Calculated properties

Task: estimate the r2SCAN+rVV10 result for Sb(SiMe3)3 adsorbed on bare Cu(111) (coverage 0.67 per nm², intact).
Answer: minimum Sb-Cu distance between adsorbate Sb and surface Cu 2.85 Å, largest change in Sb-Si bond length on adsorption 0.058 Å and largest change in Si-C bond length on adsorption -0.010 Å